Compound; Symmetry; experiment; Method; Formation energy per atom [eV atom⁻¹]
AlMgSr₂B₃O₉; #176; -; DFT-r2SCAN; -2.83
BTe; #166; -; vdW-DF-cx; 0.17
ScSbTe₃; #62; -; HSE06+D3; -0.76
perovskite zinc metagermanate; #62; -; r²SCANh; -1.70
CoReB; #62; -; DFT-r2SCAN; -0.22
TiTh₃N₄; #47; -; DFT-r2SCAN; -1.73
pyrochroite manganese(II) hydroxide; #164; formation enthalpy -166.2 kcal/mol (298 K); r²SCAN+U+rVV10; -1.47
Hf3SiN; Cmcm; -; DFT-r2SCAN; -1.25
SnCuCsS₃; #6; -; r²SCAN+rVV10; -0.73
La₆O₁₀; #12; -; DFT-r2SCAN; -3.46
Si₂OSeS₂; #118; -; DFT-r2SCAN; -1.21
PbZn11Te8Se4; P1; -; r²SCAN+rVV10; -0.57
Ga₂Ta₇; #139; -; DFT-r2SCAN; -0.02
CdTb₂S₄; #62; -; DFT-r2SCAN; -1.93
InGeI₃; #62; -; r²SCAN+rVV10; -0.39
TaScGe; #189; -; DFT-r2SCAN; -0.51